## wurtzite aluminum nitride, biaxially strained by +3% in the (0001) plane
PBE results
effective mass of electrons: 0.28 mₑ

## BeZn2Se3 in I-4m2
LDA results
theoretical bandgap: 1.99 eV

## ScAl₂Rh in P4/mmm, No. 123
PBEsol results
mass density: 5.304 g cm⁻³
avg. NN distance rNN: 2.751 Å
mean interatomic distance between rhodium and its 12 nearest neighbouring atoms: 2.819 Å
mean interatomic distance between aluminum and its 12 nearest neighbouring atoms: 2.819 Å

## cubic gallium arsenide, -2.4% strain applied along the [110] axis
PBEsol results
theoretical Eg (direct): 0.346 eV
lab value: unstrained GaAs (F-43m): band gap 1.43 eV (bulk)

## SnGeSi₄ in I4̄m2, No. 119
PBEsol results
single-crystal elastic constant C33: 128.2 GPa
single-crystal elastic constant C44: 60.34 GPa
VRH Poisson's ratio: 0.233
Vickers hardness (empirical model): 7.592 GPa
polycrystalline longitudinal elastic wave velocity vl: 6.228 km/s
shear sound speed (polycrystalline): 3.674 km/s

## gamma-MoC in P-6m2, at 2.5 GPa
PBEsol results
volume change: -0.663 %

## YAlN₂ in P3m1, No. 156, 3 GPa
PBE results
theoretical Eg (direct): 2.561 eV

## wurtzite zinc sulfide, biaxially strained by +2% in the (0001) plane
HSE06 results
theoretical bandgap: 3.43 eV
lab value: unstrained ZnS (2H, P63mc): band gap 3.91 eV (2 K, gap at Gamma)